Calculated properties

| formula | case | method | remark | molecular adsorption energy, E(surface + molecule) − E(surface) − E(molecule) [eV] |
|---|---|---|---|---|
| bare (0001) face of ruthenium | (2,4-dimethylpentadienyl)(ethylcyclopentadienyl)ruthenium adsorbed on a full inhibitor layer of pyridine (bound by pyridine → pyridine*; 2.5 per nm²), in-plane cell area 1.57 nm² | rev-vdW-DF2//r2SCAN+rVV10 | not checked against measurements | -0.75 |
| amorphous SiO$_2$ surface with an OH density of 4.1 nm⁻² | MoO2Cl2 adsorbed on a full inhibitor layer of 2,2,6,6-tetramethyl-3,5-heptanedione (enol) (bound by Hthd + OH* → C11H19O2* + H2O; 1.4 per nm²), less one molecule per cell,, in-plane cell area 1.45 nm² | HSE06-D3(BJ)//r2SCAN+rVV10 | not checked against measurements; one patch of a glass that a learned potential made; the slab has a lower form | -1.00 |
| clean TiN(100) | MoCl5 adsorbed on a full inhibitor layer of 1-hexyne (bound by BuCCH → C6H9* + ½ H2; 5.6 per nm²), less one molecule per cell,, in-plane cell area 1.78 nm² | r2SCAN+rVV10 | not checked against measurements; the adsorbed precursor is ionized, so this holds only at about one per cell | -1.69 |
| bare W(110) | bis(tert-butylimido)bis(dimethylamido)molybdenum adsorbed, 1.48 nm² cell | rev-vdW-DF2//r2SCAN+rVV10 | this method missed its lab check on desorption | -4.83 |
| amorphous Si$_3$N$_4$, surface groups: 4.3 NH$_2$/nm² + 4.3 NH/nm² | Mo(CO)6 adsorbed on a full inhibitor layer of butylamine (bound by BuNH2 → C4H11N*; 1.7 per nm²), less one molecule per cell,, in-plane cell area 1.16 nm² | HSE06-D3(BJ)//r2SCAN+rVV10 | not checked against measurements; one patch of a glass that a learned potential made; the slab has a lower form | -0.70 |
| bare (110) face of molybdenum | HfCl4 adsorbed on a full inhibitor layer of butanal (bound by butanal → C4H7O* + ½ H2; 5.9 per nm²), in-plane cell area 1.54 nm² | optB88-vdW//r2SCAN+rVV10 | not checked against measurements | -0.60 |
| amorphous TiO$_2$ surface with an OH density of 4.1 nm⁻² | HfCl4 adsorbed on a full inhibitor layer of butylphosphonic acid (bound by BuPO3H2 + OH* → PC4H10O3* + H2O; 3.4 per nm²), less one molecule per cell,, in-plane cell area 1.46 nm² | rev-vdW-DF2//r2SCAN+rVV10 | not checked against measurements; a better pose may have been missed; one patch of a glass that a learned potential made; the reference layer relaxed to a lower form | -1.17 |
| amorphous HfO$_2$ surface with an OH density of 6.7 nm⁻² | HfCl4 adsorbed on a full inhibitor layer of butanethiol (bound by BuSH + OH* → C4H9S* + H2O; 3.3 per nm²), less one molecule per cell,, in-plane cell area 1.19 nm² | r2SCAN+rVV10 | not checked against measurements; one patch of a glass that a learned potential made | -1.71 |
| bare (0001) face of cobalt | bis(cyclopentadienyl)cobalt adsorbed on a full inhibitor layer of aniline (bound by aniline → C6H6N* + ½ H2; 2.0 per nm²), in-plane cell area 1.47 nm² | r2SCAN+rVV10 | not checked against measurements; the inhibitors move aside, over an unknown barrier | -0.73 |
| amorphous Al$_2$O$_3$ surface with an OH density of 7.2 nm⁻² | phenylphosphonic acid adsorbed, in-plane cell area 1.11 nm² | ωB97M-V//r2SCAN+rVV10 | not checked against measurements; includes a surface proton's move; one patch of a glass that a learned potential made; the slab has a lower form | -2.46 |
| bare C54-TiSi2(001) | MoO2Cl2 adsorbed on a full inhibitor layer of acetylacetone (enol) (bound by Hacac → C5H7O2* + H*; 2.6 per nm²), less one molecule per cell,, 1.57 nm² cell | r2SCAN+rVV10 | not checked against measurements; the slab has a lower form | -4.23 |
| bare (111) face of copper | tetrakis(dimethylamido)hafnium adsorbed on a full inhibitor layer of hexanethiol (bound by HexSH → C6H13S* + ½ H2; 6.1 per nm²), less one molecule per cell,, in-plane cell area 1.48 nm² | optB88-vdW//r2SCAN+rVV10 | not checked against measurements | -0.82 |
| monoclinic ZrO$_2$($\bar{1}$11), hydroxylated (4.5 bridging OH per nm²) | HfCl4 adsorbed, in-plane cell area 1.33 nm² | ωB97M-V//r2SCAN+rVV10 | not checked against measurements; includes a rearrangement of the surface | -3.70 |
| Si(100)-(2×1) with H-Si-Si-H surface dimers (one H per dimer atom) | dimethylbis(methylcyclopentadienyl)hafnium adsorbed, in-plane cell area 1.18 nm² | rev-vdW-DF2//r2SCAN+rVV10 | not checked against measurements; crowded by its periodic images | -0.56 |
| H-terminated 4H-SiC(0001) (one H per surface Si atom) | tetrakis(dimethylamido)hafnium adsorbed, in-plane cell area 0.98 nm² | HSE06-D3(BJ)//r2SCAN+rVV10 | not checked against measurements; on the hexagonally stacked one of this polytype's two terraces | -0.80 |
| amorphous InGaZnO$_4$ surface with an OH density of 6.9 nm⁻² | HfCl4 adsorbed on a full inhibitor layer of aniline (bound by aniline + OH* → C6H6N* + H2O; 4.3 per nm²), less one molecule per cell,, in-plane cell area 1.16 nm² | rev-vdW-DF2//r2SCAN+rVV10 | not checked against measurements; includes a rearrangement of the surface; one patch of a glass that a learned potential made; the slab has a lower form | -1.04 |
| amorphous Si$_2$N$_2$O slab bearing NH$_2$ (1.7 nm⁻²), OH (3.4 nm⁻²) and NH (3.4 nm⁻²) | Ge2H6 adsorbed, in-plane cell area 1.18 nm² | optB88-vdW//r2SCAN+rVV10 | not checked against measurements; one patch of a glass that a learned potential made; the slab has a lower form | -0.57 |